We ran DFT (r2SCAN) on an In atom (bonded to 4 O; to 5 O without the defect; 2.51 Å from the defect) at an O vacancy (charge +2; the missing O was bonded to 1 In and 2 Ga; nearest metals Ga at 2.4 Å, In at 2.5 Å, Ga at 2.5 Å, In at 3.1 Å and Ga at 3.6 Å) in amorphous In-Ga oxide (In:Ga = 1:2) (remark: such values missed their lab check, which had only other elements; a learned potential made the glass; includes a lasting rearrangement of the glass) and found that its quadrupole coupling C_Q of ¹¹⁵In is -361 MHz and its field-gradient asymmetry η is 0.12.
When an In atom (with a share of the trapped electrons; neighbours O at 2.16, 2.19 and 2.28 Å; nearest metal In at 2.95 Å; 2.47 Å from the defect) at interstitial H (charge -1; as a hydroxyl; nearest metals Zn at 2.4 Å, In at 2.5 Å, In at 2.5 Å, Ga at 2.7 Å and Ga at 2.7 Å) in amorphous 2:3:1 indium-gallium-zinc oxide is calculated with DFT (r2SCAN) (remark: such values missed their lab check, which had only other elements; a learned potential made the glass; metals trap two of the electrons, and in HSE06 such forms are almost never as stable as charge +1), the quadrupole coupling C_Q of ¹¹⁵In is -309 MHz and the field-gradient asymmetry η is 0.61.
We ran DFT (r2SCAN) on an In atom (bonded to 6 O; 2.55 Å from the defect) at interstitial H (charge +1; as a hydroxyl; nearest metals In at 2.3 Å, In at 2.5 Å, In at 2.8 Å, In at 2.8 Å and In at 2.8 Å) in amorphous In-Ga oxide (In:Ga = 2:1) (remark: such values missed their lab check, which had only other elements; a learned potential made the glass) and found that its quadrupole coupling C_Q of ¹¹⁵In is 231 MHz and its field-gradient asymmetry η is 0.31.
When an In atom (bonded to 5 O at 2.10 to 2.22 Å) in amorphous In₂O₃ (a-In₂O₃) (defect-free, quenched sample 6) is calculated with DFT (r2SCAN) (remark: such values missed their lab check, which had only other elements; a learned potential made the glass), the quadrupole coupling C_Q of ¹¹⁵In is 286 MHz and the field-gradient asymmetry η is 0.26.